DFT results

1. clean α-Al2O3(0001), surface Al atom (bonded to 3 O, and to Cl of the adsorbate; 0.3 Å above the adsorbate-free surface's top heavy atom) beside intact adsorbed SiHCl3, adsorbate coverage of 0.73 per nm²: r2SCAN on r2SCAN+rVV10 geometries (remark: at best metastable, as a reacted form is lower; a bond of the surface opens) ground-state Bader charge of Al 2.46 e, atoms-in-molecules (AIM) charge on Al with the core vacancy present and its charge counted 2.90 e